Calculated properties

| compound | symmetry | case | functional | γ<sub>surf</sub> [J/m2] |
|---|---|---|---|---|
| ScPtGa | Pnma | (001)-oriented surface, top layer Sc, then Pt | r2SCAN | 1.69 |
| BaPt<sub>2</sub>P | I4<sub>1</sub>/amd | (001)-oriented surface, top layer a half-occupied layer of Pt, then BaP | r2SCAN+rVV10 | 1.13 |
| TbZnSn | P6<sub>3</sub>/mmc | (10-10)-oriented surface, top layer a half-occupied layer of Tb, then ZnSn | r2SCAN | 1.45 |
| C<sub>32</sub>H<sub>28</sub>CaO<sub>14</sub>PbS<sub>4</sub> | C2/m | (010)-oriented surface, top layer 2 O (out of C<sub>2</sub>O<sub>2</sub>), then S (out of C<sub>2</sub>S), 2 H, 2 C (out of C<sub>2</sub>S), 2 C, 2 H, 2 C (out of C<sub>2</sub>O<sub>2</sub>) and 2 C | r2SCAN+rVV10 | 0.20 |
| Ba<sub>3</sub>NiAu | C2/m | (20-1)-oriented surface, top layer Ba, then Ba, Ba and Ni | r2SCAN+rVV10 | 0.30 |
| Sr<sub>3</sub>Ag<sub>4</sub>In<sub>4</sub> | Immm | (001)-oriented surface, top layer Ag, then 2 In | r2SCAN | 0.67 |
| SrMg<sub>2</sub>Au | Cmcm | (010)-oriented surface, top layer Sr, then 2 Mg | r2SCAN | 0.61 |
| ordered Mg<sub>0.5</sub>Cd<sub>0.25</sub>Zn<sub>0.25</sub>Se | I-42m | (102)-oriented surface, top layer Mg<sub>2</sub>CdZnSe<sub>4</sub>, then Mg<sub>2</sub>CdZnSe<sub>4</sub> | r2SCAN+rVV10 | 0.57 |
| Gd<sub>2</sub>Cu<sub>2</sub>Cd | P4/mbm | (110)-oriented surface, top layer a half-occupied layer of Cd, then Gd | r2SCAN | 1.21 |
| TiRuRhGa | F-43m | (110)-oriented surface, top layer TiRuRhGa, then TiRuRhGa | r2SCAN | 2.43 |
| Sr<sub>2</sub>Sn(Se<sub>4</sub>)(OH)<sub>6</sub>·6H<sub>2</sub>O | P-1 | (1-10)-oriented surface, top layer H (out of OH<sub>3</sub>), then O, H, Sr, OH<sub>2</sub> (out of OH<sub>3</sub>) and 2 O | r2SCAN+rVV10 | 0.40 |
| Mo<sub>6</sub>SbS<sub>8</sub> | R-3 | (11-20)-oriented surface, top layer a half-occupied layer of S, then a half-occupied layer of S and Mo | r2SCAN | 0.52 |
| YbRh<sub>2</sub>Ge<sub>2</sub> | I4/mmm | (001)-oriented surface, top layer a half-occupied layer of Yb, then Ge | r2SCAN | 1.25 |
| Bi<sub>2</sub>NiCoO<sub>6</sub> | P2<sub>1</sub>/c | (10-1)-oriented surface, top layer 2 O, then O | r2SCAN | 0.90 |
| Sr<sub>3</sub>Te<sub>2</sub>Se | P-3m1 | (10-11)-oriented surface, top layer a half-occupied layer of Sr, then Te, Sr and Se | r2SCAN+rVV10 | 0.67 |
| Pd<sub>5</sub>InSe | P4/mmm | (001)-oriented surface, top layer a half-occupied layer of Se, then 2 Pd | r2SCAN | 0.77 |
| Sn<sub>3</sub>Te<sub>2</sub>Se | P-3m1 | (10-12)-oriented surface, top layer Sn<sub>3</sub>Te<sub>2</sub>Se, then Sn<sub>3</sub>Te<sub>2</sub>Se | r2SCAN+rVV10 | 0.33 |
| Sr<sub>3</sub>Al<sub>2</sub>Si<sub>2</sub> | Immm | (011)-oriented surface, top layer a half-occupied layer of Sr, then Sr and Si | r2SCAN | 0.90 |
| Zr<sub>3</sub>ZnO | Cmcm | (010)-oriented surface, top layer a half-occupied layer of O, then Zr | r2SCAN | 1.60 |
| Cs3AlGe2O7 | C2/c | (061) surface, ending in half a plane of O over AlO (out of CsAlGe2O2), Cs, CsGe2O (out of CsAlGe2O2), half a plane of O and CsO | r2SCAN | 0.40 |
| Ba<sub>2</sub>La<sub>2</sub>Co<sub>4</sub>O<sub>11</sub> | Pmmm | (011)-oriented surface, top layer a half-occupied layer of O, then O | r2SCAN | 0.87 |
| BaMg<sub>2</sub>Sb<sub>2</sub> | I4/mmm | (103)-oriented surface, top layer Mg, then Sb | r2SCAN+rVV10 | 0.53 |
| C<sub>3</sub>H<sub>5</sub>LiO<sub>4</sub> | P2<sub>1</sub>/c | (010)-oriented surface, top layer H, then O | r2SCAN+rVV10 | 0.33 |
| GdTa<sub>3</sub>O<sub>9</sub> | P2<sub>1</sub>/m | (10-2)-oriented surface, top layer 2 O, then 2 O and O | r2SCAN | 0.92 |